Simulation summary

- Hf2V3Ni [R-3m, no. 166]: PBEsol+SOC resistivity ρ at 300 K 66.0 μΩ·cm
- TiS [P63/mmc]: r2SCAN resistivity ρ at 300 K 51.0 μΩ·cm
- HfFe4Al8 [I4/mmm, no. 139]: PBEsol resistivity ρ at 300 K 20.0 μΩ·cm
- BaZnGe [P63/mmc]: r2SCAN resistivity ρ at 300 K 68.0 μΩ·cm
- Ir [P63/mmc, no. 194]: r2SCAN resistivity ρ at 300 K 8.0 μΩ·cm; vs measured: Ir (Fm-3m): resistivity = 5.3 μΩ cm (293 K)
- orthorhombic MnFeP [Pnma, no. 62]: PBEsol resistivity ρ at 300 K 86.0 μΩ·cm
- Ir2ZnB2 [I4/mmm]: r2SCAN resistivity ρ at 300 K 11.0 μΩ·cm
- ScRhIrSi2 [I-4m2, no. 119]: r2SCAN resistivity ρ at 300 K 20.0 μΩ·cm